Simulation summary

crystal, symmetry, system, theory, ¹⁷O isotropic hyperfine coupling constant [MHz], ¹⁷O anisotropic hfi parameter (A∥ − a)/2 [MHz], ¹⁷O quadrupolar coupling constant CQ [MHz], atomic spin population (Voronoi partitioning) [electrons]
monoclinic hafnium(IV) oxide, P2_1/c, "lutetium-vacancy pair (LuHf–VO), charge 0, spin 1/2, on the O site with 3 Hf at a mean 2.08 Å, about C1 symmetry, nucleus: O with 3 Hf at 2.04 to 2.17 Å, 3.73 Å from the atom with the most spin", PBEsol on HSE06 geometries, -8.24, -1.36, 0.94, 0.036
alpha-Al2O3, R-3c, "Re on Al's site, charge +2, spin 1, about C1 symmetry, nucleus: O with 3 Al at 1.91 to 2.10 Å and 1 Re at 1.99 Å, 1.99 Å from the atom with the most spin", DD-PBE0 on HSE06 geometries, -1.96, -3.66, 3.42, 0.048